BaSe3 (001) covered by Mn2Au (001) by r2SCAN+rVV10 (remark: this method failed a lab check: work of separation) => ideal work of separation (W_sep) 2.62 J m⁻²
Pm-3m ScRh3(100) on Fm-3m ThP(100), fit 2 by r2SCAN+rVV10 => ideal work of separation (W_sep) 3.64 J m⁻², shortest nearest-neighbor distance across the interface 2.28 Å, ΔΦ (ScRh3 relative to ThP) 2.07 eV
Ba2ZnAs2 (010) covered by Al (110) by r2SCAN+rVV10 (remark: this method failed a lab check: work of separation) => ideal work of separation (W_sep) 0.885 J m⁻²
CaMg2Bi2 (0001) covered by Pt (111) by r2SCAN+rVV10 (remark: this method failed a lab check: work of separation) => ideal work of separation (W_sep) 2.22 J m⁻²
PdSi (101) covered by In (001), fit 4 by r2SCAN+rVV10 => ideal work of separation (W_sep) 1.83 J m⁻², shortest nearest-neighbor distance across the interface 2.72 Å, ΔΦ (In relative to PdSi) -0.706 eV
CaTe (100) covered by SrSe (100), fit 2 by r2SCAN+rVV10 => ideal work of separation (W_sep) 0.325 J m⁻², shortest nearest-neighbor distance across the interface 3.21 Å, interfacial dipole shift -0.385 eV
rhombohedral Ga2O3 (0001) covered by Ru (10-11), fit 2 by r2SCAN+rVV10 (remark: this method failed a lab check: work of separation) => ideal work of separation (W_sep) 1.83 J m⁻²
MgF2 (101) covered by SrSb2O6 (11-20) by r2SCAN+rVV10 => ideal work of separation (W_sep) 0.979 J m⁻², shortest nearest-neighbor distance across the interface 2.02 Å, interfacial dipole shift -0.728 eV